r²SCAN gives rhombohedral Ca2YCu2Si2S (space group No. 166) an electron-phonon resistivity at 300 K along the direction of highest conductivity of 17.04 micro-ohm cm.
PBEsol predicts that trigonal Na2Ca2N (space group No. 164) has an electron-phonon resistivity at 300 K along the direction of highest conductivity of 5.17 micro-ohm cm, a resistivity anisotropy ρ_max/ρ_min of 189.88, a ρph(77 K) from Ziman's resistivity formula of 1.28 micro-ohm cm, a phonon-limited temperature coefficient of resistivity α (300 K) of 0.367 % per K, an electron mean free time in the Drude model at 300 K of 41.0 fs and a Drude plasma frequency ωp from PBEsol of 3.93 eV.
r²SCAN predicts that BaSr2Al2Ge2 (space group Immm) has an electron-phonon resistivity at 300 K along the direction of highest conductivity of 38.45 micro-ohm cm, a resistivity anisotropy ρ_max/ρ_min of 20.33, a ρph(77 K) from Ziman's formula with r2SCAN of 11.69 micro-ohm cm, a phonon-limited (1/ρ)(dρ/dT) at T = 300 K from r2SCAN of 0.361 % per K, a r2SCAN Drude scattering time τ at 300 K of 13.4 fs and an intraband plasma energy at the r2SCAN level of 2.26 eV.
r²SCAN gives hexagonal TbNi2Al3 (space group No. 191) an electron-phonon resistivity at 300 K along the direction of highest conductivity of 9.11 micro-ohm cm, a resistivity anisotropy ρ_max/ρ_min of 2.43, a ρph(77 K) from Ziman's formula with r2SCAN of 2.04 micro-ohm cm, a phonon-limited (1/ρ)(dρ/dT) at T = 300 K from r2SCAN of 0.378 % per K, a r2SCAN Drude scattering time τ at 300 K of 21.9 fs and an intraband plasma energy at the r2SCAN level of 3.86 eV.
r²SCAN predicts that orthorhombic Zr3GeC (space group No. 63) (spin-orbit: if heavy) has an electron-phonon resistivity at 300 K along the direction of highest conductivity of 18.26 micro-ohm cm, a resistivity anisotropy ρ_max/ρ_min of 2.75, a phonon contribution to the resistivity at 77 K from Ziman's formula with the r2SCAN functional and any spin-orbit coupling (SOC) correction of 3.93 micro-ohm cm, a temperature coefficient of the phonon-limited resistivity at 300 K (r2SCAN, with any spin-orbit correction) of 0.388 % per K, a τ_Drude (300 K, r2SCAN, SOC-corrected where applicable) of 10.8 fs and a plasma frequency (r2SCAN, with any SOC correction) of 3.83 eV.
r²SCAN predicts that hexagonal ordered Hf0.5Ti0.5B2 (space group No. 191) has an electron-phonon resistivity at 300 K along the direction of highest conductivity of 5.88 micro-ohm cm, a resistivity anisotropy ρ_max/ρ_min of 1.41, a ρph(77 K) from Ziman's formula with r2SCAN of 0.33 micro-ohm cm, a phonon-limited (1/ρ)(dρ/dT) at T = 300 K from r2SCAN of 0.531 % per K, a r2SCAN Drude scattering time τ at 300 K of 44.9 fs and an intraband plasma energy at the r2SCAN level of 4.09 eV.
r²SCAN predicts that Sr2C12HF (space group P-6m2) has an electron-phonon resistivity at 300 K along the direction of highest conductivity of 6.36 micro-ohm cm.
r²SCAN predicts that tetragonal Mg2PdZnGe2 (space group No. 115) (spin-orbit: if heavy) has an electron-phonon resistivity at 300 K along the direction of highest conductivity of 13.31 micro-ohm cm, a resistivity anisotropy ρ_max/ρ_min of 1.64, a phonon contribution to the resistivity at 77 K from Ziman's formula with the r2SCAN functional and any spin-orbit coupling (SOC) correction of 2.68 micro-ohm cm, a temperature coefficient of the phonon-limited resistivity at 300 K (r2SCAN, with any spin-orbit correction) of 0.356 % per K, a τ_Drude (300 K, r2SCAN, SOC-corrected where applicable) of 11.4 fs and a plasma frequency (r2SCAN, with any SOC correction) of 5.29 eV.
PBEsol gives orthorhombic MnAg3 (space group No. 65) an electron-phonon resistivity at 300 K along the direction of highest conductivity of 11.80 micro-ohm cm, an abs(mean current spin polarization), e–ph scattering only of 0.00 % and a phonon-limited current spin polarization P, maximized over direction of 0.00 %.
r²SCAN predicts that tetragonal Zr2CN (space group No. 123) has an electron-phonon resistivity at 300 K along the direction of highest conductivity of 12.78 micro-ohm cm, a resistivity anisotropy ρ_max/ρ_min of 1.18, a ρph(77 K) from Ziman's formula with r2SCAN of 1.01 micro-ohm cm, a phonon-limited (1/ρ)(dρ/dT) at T = 300 K from r2SCAN of 0.467 % per K, a r2SCAN Drude scattering time τ at 300 K of 9.0 fs and an intraband plasma energy at the r2SCAN level of 6.18 eV.
PBEsol predicts that ScZrFe4 (space group F-43m) has an electron-phonon resistivity at 300 K along the direction of highest conductivity of 20.21 micro-ohm cm, a mean spin polarisation of the phonon-limited current of -18 %, an abs(mean current spin polarization), e–ph scattering only of 18 % and a phonon-limited current spin polarization P, maximized over direction of 18 %.
PBEsol predicts that Ti4Be5Si3 (space group P2/m) has an electron-phonon resistivity at 300 K along the direction of highest conductivity of 16.00 micro-ohm cm, a resistivity anisotropy ρ_max/ρ_min of 1.84, a ρph(77 K) from Ziman's resistivity formula of 1.04 micro-ohm cm, a phonon-limited temperature coefficient of resistivity α (300 K) of 0.448 % per K, an electron mean free time in the Drude model at 300 K of 34.7 fs and a Drude plasma frequency ωp from PBEsol of 2.63 eV.
r²SCAN gives trigonal Ti3Ag5Au2C2 (space group No. 164) an electron-phonon resistivity at 300 K along the direction of highest conductivity of 8.32 micro-ohm cm, a resistivity anisotropy ρ_max/ρ_min of 2.96, a ρph(77 K) from Ziman's formula with r2SCAN of 1.81 micro-ohm cm, a phonon-limited (1/ρ)(dρ/dT) at T = 300 K from r2SCAN of 0.385 % per K, a r2SCAN Drude scattering time τ at 300 K of 22.1 fs and an intraband plasma energy at the r2SCAN level of 4.56 eV.
PBEsol predicts that tetragonal Na4Pd2O (space group No. 129) has an electron-phonon resistivity at 300 K along the direction of highest conductivity of 7.67 micro-ohm cm, a resistivity anisotropy ρ_max/ρ_min of 25.51, a ρph(77 K) from Ziman's resistivity formula of 2.32 micro-ohm cm, a phonon-limited temperature coefficient of resistivity α (300 K) of 0.347 % per K, an electron mean free time in the Drude model at 300 K of 20.4 fs and a Drude plasma frequency ωp from PBEsol of 4.61 eV.
r²SCAN predicts that hexagonal DyCuSi (space group No. 194) has an electron-phonon resistivity at 300 K along the direction of highest conductivity of 34.97 micro-ohm cm, a resistivity anisotropy ρ_max/ρ_min of 3.23, a ρph(77 K) from Ziman's formula with r2SCAN of 6.76 micro-ohm cm, a phonon-limited (1/ρ)(dρ/dT) at T = 300 K from r2SCAN of 0.370 % per K, a r2SCAN Drude scattering time τ at 300 K of 12.5 fs and an intraband plasma energy at the r2SCAN level of 2.93 eV.
PBEsol predicts that YBeSi (space group P63/mmc) has an electron-phonon resistivity at 300 K along the direction of highest conductivity of 13.96 micro-ohm cm, a resistivity anisotropy ρ_max/ρ_min of 1.33, a ρph(77 K) from Ziman's resistivity formula of 1.25 micro-ohm cm, a phonon-limited temperature coefficient of resistivity α (300 K) of 0.423 % per K, an electron mean free time in the Drude model at 300 K of 15.8 fs and a Drude plasma frequency ωp from PBEsol of 4.51 eV.
r²SCAN gives Ni2InGa (space group Pmm2) (spin-orbit: if heavy) an electron-phonon resistivity at 300 K along the direction of highest conductivity of 3.17 micro-ohm cm, a resistivity anisotropy ρ_max/ρ_min of 10.12, a phonon contribution to the resistivity at 77 K from Ziman's formula with the r2SCAN functional and any spin-orbit coupling (SOC) correction of 1.17 micro-ohm cm, a temperature coefficient of the phonon-limited resistivity at 300 K (r2SCAN, with any spin-orbit correction) of 0.365 % per K, a τ_Drude (300 K, r2SCAN, SOC-corrected where applicable) of 23.2 fs and a plasma frequency (r2SCAN, with any SOC correction) of 5.17 eV.
PBEsol gives tetragonal Nb3Tc4Ga2 (space group No. 139) an electron-phonon resistivity at 300 K along the direction of highest conductivity of 12.66 micro-ohm cm, a resistivity anisotropy ρ_max/ρ_min of 3.52, a ρph(77 K) from Ziman's resistivity formula of 1.98 micro-ohm cm, a phonon-limited temperature coefficient of resistivity α (300 K) of 0.376 % per K, an electron mean free time in the Drude model at 300 K of 18.8 fs and a Drude plasma frequency ωp from PBEsol of 3.96 eV.
PBEsol predicts that Mo4Ga3Al17 (space group P321) has an electron-phonon resistivity at 300 K along the direction of highest conductivity of 12.18 micro-ohm cm, a resistivity anisotropy ρ_max/ρ_min of 1.56, a ρph(77 K) from Ziman's resistivity formula of 1.32 micro-ohm cm, a phonon-limited temperature coefficient of resistivity α (300 K) of 0.400 % per K, an electron mean free time in the Drude model at 300 K of 25.8 fs and a Drude plasma frequency ωp from PBEsol of 3.71 eV.